r2SCAN predicts that Cu at the W Σ3 (112) symmetric tilt GB with [1-10] tilt axis (bcc) (replacing W at the most compressed boundary site, coverage of one solute atom per 0.74 nm²) (remark: this method missed its lab check) has a segregation energy from a substitutional site in bulk W (negative if bound) of 0.06 eV.